DFT results

[rev-vdW-DF2] SiH(CH3)3* → Si(CH3)3* + H* on Ir(111) with 1.9 hfac ligands per nm² preadsorbed, 1.61 nm² cell, hfac: hexafluoroacetylacetonate (remark: this method missed its lab check on clean surfaces' barriers): Ea from the adsorbed reactant = 0.01 eV
[r²SCAN+rVV10//rev-vdW-DF2] reaction Ru(CH3)Cp(CO)2* → RuCp(CO)2* + CH3* on Ru(0001) precovered with 7.5 NH per nm², supercell area of 1.59 nm² (remark: the same calculation in rev-vdW-DF2 missed its lab check on clean surfaces' barriers; the layer has a lower arrangement that the search missed): Ea from the adsorbed reactant = 1.07 eV, transition-state energy relative to the gas-phase reactant = -1.71 eV, transition-state destabilization relative to the clean surface, both energies referenced to the gas (positive = less stable) = 1.20 eV
[optB88-vdW//rev-vdW-DF2] reaction Ti(CH3)2Cp2* → Ti(CH2)(CH3)Cp2* + H* on Si-terminated C54-TiSi2(111) precovered with 8.8 Cl per nm², supercell area of 1.82 nm² (remark: the same calculation in rev-vdW-DF2 missed its lab check on clean surfaces' barriers; the surface itself rearranges; the layer rearranges into a lower form than its reference; the barrier may be far too high, as the path may not begin at the reactant's lowest pose; counts from the reactant's rearranged layer; the top may be too high, as its layer is in a higher form than the reactant's; may include a further rebuilding of the surface; only an estimate, as no saddle converged): Ea from the adsorbed reactant = 3.07 eV
[rev-vdW-DF2] the reaction CH3* → CH2* + H* on Co/Si-terminated CoSi2(110) (remark: this method missed its lab check): Ea from the adsorbed reactant = 0.61 eV
[optB88-vdW//rev-vdW-DF2] reaction hfac* → CHC(CF3)O* + CF3CO* on Rh(100), hfac: hexafluoroacetylacetonate (remark: the same calculation in rev-vdW-DF2 missed its lab check): Ea from the adsorbed reactant = 0.64 eV
[optB88-vdW//rev-vdW-DF2] reaction Mo((CH3)3CN)2(N(CH3)2)2* → Mo((CH3)3CN)2(CH3NCH2)(N(CH3)2)* + H* on Si-terminated Mo3Si(110) (remark: the same calculation in rev-vdW-DF2 missed its lab check): Ea from the adsorbed reactant = 0.99 eV
[r²SCAN+rVV10//rev-vdW-DF2] SiH3N(CH3)2* → N(CH3)2* + SiH3* on Co/Si-terminated CoSi(100) with 13.7 Si/nm² preadsorbed, supercell area of 1.17 nm² (remark: the same calculation in rev-vdW-DF2 missed its lab check on clean surfaces' barriers; the slab's lower magnetic state isn't used): Ea from the adsorbed reactant = 0.45 eV, transition-state energy relative to the gas-phase reactant = -0.62 eV
[rev-vdW-DF2] reaction hfac* → CF3C(O)CC(CF3)O* + H* on Al/Cu-terminated θ-CuAl2(101), hfac: hexafluoroacetylacetonate (remark: this method missed its lab check; the surface itself rearranges): Ea from the adsorbed reactant = 1.56 eV
[rev-vdW-DF2] C2H5(a) → C2H4(a) + H(a) on RuAl(110)-Al/Ru (remark: this method missed its lab check): Ea from the adsorbed reactant = 0.10 eV
[rev-vdW-DF2] reaction Al(CH3CH(CH2)CH3)2(hfac)* → Al(CH3CH(CH2)CH3)2* + hfac* on Al/Cu-terminated η2-CuAl(001) (axes b < c < a), hfac: hexafluoroacetylacetonate (remark: this method missed its lab check; only an estimate, as no saddle converged): Ea from the adsorbed reactant = 1.28 eV, transition-state energy relative to the gas-phase reactant = -1.74 eV
[rev-vdW-DF2] CCHCHC* → CHCHC* + C* over the Si-terminated hexagonal MoSi2(10-11) surface (remark: this method missed its lab check): Ea from the adsorbed reactant = 1.40 eV
[optB88-vdW//rev-vdW-DF2] reaction Al(EtCp)I* → Al(EtCp)* + I* on Al-terminated Ni2Al3(10-11) (remark: the same calculation in rev-vdW-DF2 missed its lab check): Ea from the adsorbed reactant = 0.07 eV